DFT results

* rhodium (Fm-3m, No. 225), cleavage fracture on a (111) plane decorated with Y_Rh substitutional defects, yttrium sheet concentration 4.0/nm², equivalent to 1 in every 4 primitive planar cells, neutral supercell, split at an interlayer distance of 2.19 Å: r²SCAN+rVV10 on r²SCAN geometries (remark: not checked against measurements; r2SCAN probably overstates the clean faces' magnetism) change in rigid work of separation per Y atom relative to the pure crystal -0.77 eV, rigid-block cohesive strength estimated at the separation of maximum traction in r2SCAN 31.4 GPa, relative change in peak traction compared with the pure crystal, estimated at the r2SCAN peak opening -15.4 %